At the PET-OMat-S (machine-learned potential) level, rhombohedral Nb4TiCN4 (R3m) shows a mean atomic volume of 10.9 A^3/atom.